Simulation summary

1. w-BN (space group No. 186): GGA-PBE stiffness matrix element C33 1016 GPa, stiffness matrix element C44 332.4 GPa, Poisson's ratio (Hill) 0.115, Vickers hardness (empirical model) 58.14 GPa, longitudinal wave velocity of the polycrystalline aggregate 16.00 km/s, polycrystalline transverse sound velocity 10.55 km/s; vs measured: Knoop hardness = 3400 kgf/mm², or 33.34 GPa (wurtzite), longitudinal speed of sound = 16000 m/s (wurtzite, orientational average, inelastic X-ray scattering), transverse speed of sound = 11450 m/s (wurtzite, orientational average, inelastic X-ray scattering); BN (cubic, F-43m): Poisson's ratio = 0.15